MnTiO4 [Pmn21]; r²SCAN; bulk modulus 240 GPa
BaNiC<sub>2</sub> [No. 129]; r²SCAN+rVV10; modulus of rigidity (G) 23 GPa; E 62 GPa
La<sub>5</sub>PtSi<sub>4</sub> [No. 63]; r²SCAN; crystal density 6.42 g/cm^3; E<sub>hull</sub> (compound itself excluded from the hull) 20 meV per atom; energy of cohesion 5.29 eV atom⁻¹; D(E<sub>F</sub>) 0.56 per eV per atom
Hg<sub>2</sub>CdTe<sub>3</sub> [No. 160]; r²SCAN+rVV10; magnetic moment 0.00 μ_B/atom